DFT results

Q: What does DFT (r2SCAN) give for Li1 P1 Si2 Zn1 (R3m)?
A: The magnetic moment per atom is 0.00 μB/atom.

Q: What does r²SCAN+rVV10 give for Cl1 Se1 Tl3 (R3c)?
A: The magnetic moment per atom is 0.00 μB/atom.

Q: What does DFT (PBEsol) give for Y-123 (yttrium barium cuprate)?
A: The magnetic moment per atom is 0.00 μB/atom.

Task: estimate the DFT (PBEsol) result for Ca2ThN4 (C2/m).
Answer: magnetic moment per atom 0.00 μB/atom

Task: estimate the DFT (r2SCAN) result for CuTl2 (Fm-3m).
Answer: magnetic moment per atom 0.00 μB/atom

Task: estimate the DFT (r2SCAN) result for Zn2ScSbO6 (R3).
Answer: magnetic moment per atom 0.00 μB/atom

Task: estimate the DFT (PBEsol) result for La3Hf2N6 (I4/mmm).
Answer: magnetic moment per atom 0.00 μB/atom

Q: What does DFT (r2SCAN) give for KIO4 (potassium metaperiodate) (I41/a)?
A: The magnetic moment per atom is 0.00 μB/atom.

Task: estimate the r²SCAN+rVV10 result for Cd2 Cl2 Se1 (P3m1).
Answer: magnetic moment per atom 0.00 μB/atom

Q: What does r²SCANh give for sodium lithium hydride (NaLi3H4) (Cmmm)?
A: The magnetic moment per atom is 0.00 μB/atom.

Q: What does r²SCAN+rVV10 give for K2Li2Th3P4 (R-3m)?
A: The magnetic moment per atom is 0.00 μB/atom.

Task: estimate the DFT (r2SCAN) result for actinium gallium hydride (AcGaH) (Cmcm).
Answer: magnetic moment per atom 0.00 μB/atom

Task: estimate the r²SCAN+rVV10 result for AgScCr2O8·2H2O (P-1).
Answer: magnetic moment per atom 0.00 μB/atom

Q: What does r²SCAN+D4 give for Cl1 F4 N1 O2 (C2/m)?
A: The magnetic moment per atom is 0.00 μB/atom.

Task: estimate the HSE06+D3 result for LiBaSb (Pnma).
Answer: magnetic moment per atom 0.00 μB/atom

Q: What does DFT (r2SCAN) give for L12 Cu3Al (Pm-3m)?
A: The magnetic moment per atom is 0.00 μB/atom.

Task: estimate the rev-vdW-DF2 result for Br2 F2 Ta1 (Cmmm).
Answer: magnetic moment per atom 0.00 μB/atom

Q: What does r²SCAN+D4 give for Al1 Br5 Cl3 P1 (R3)?
A: The magnetic moment per atom is 0.00 μB/atom.

Q: What does DFT (r2SCAN) give for Pd15P2 (R-3)?
A: The magnetic moment per atom is 0.00 μB/atom.

Q: What does DFT (r2SCAN) give for thallium barium iodide (Tl2Ba3I8) (C2)?
A: The magnetic moment per atom is 0.00 μB/atom.

Q: What does HSE06+D3 give for Br5 Cd3 I1 (Cm)?
A: The magnetic moment per atom is 0.00 μB/atom.

Q: What does r²SCAN+rVV10 give for rubidium potassium chloride (RbKCl2) (Fm-3m)?
A: The magnetic moment per atom is 0.00 μB/atom.

Task: estimate the r²SCAN+rVV10 result for indium gallium bromide (InGaBr4) (Pnna).
Answer: magnetic moment per atom 0.00 μB/atom

Task: estimate the DFT (r2SCAN) result for ZnSiP2 (Pna21).
Answer: magnetic moment per atom 0.00 μB/atom

Task: estimate the r²SCAN+D4 result for Ag1 As1 S1 (Pnma).
Answer: magnetic moment per atom 0.00 μB/atom

Q: What does r²SCAN+rVV10 give for RbBaBr3 (R3c)?
A: The magnetic moment per atom is 0.00 μB/atom.

Task: estimate the DFT (r2SCAN) result for cesium silver phosphide (Cs3Ag3P2) (R-3m).
Answer: magnetic moment per atom 0.00 μB/atom

Q: What does DFT (r2SCAN) give for strontium nickel hydride (SrNiH3) (Pm-3m)?
A: The magnetic moment per atom is 0.00 μB/atom.

Task: estimate the DFT (r2SCAN) result for sodium lithium niobium oxide (Na5Li3Nb8O24) (R3).
Answer: magnetic moment per atom 0.00 μB/atom

Q: What does r²SCAN+rVV10 give for magnesium cadmium arsenide (Mg2CdAs2) (P3m1)?
A: The magnetic moment per atom is 0.00 μB/atom.

Q: What does DFT (r2SCAN) give for B2 C2 Th1 (P4/mbm)?
A: The magnetic moment per atom is 0.00 μB/atom.

Q: What does r²SCAN+rVV10 give for palladium platinum phosphide (PdPtP4) (P2/m)?
A: The magnetic moment per atom is 0.00 μB/atom.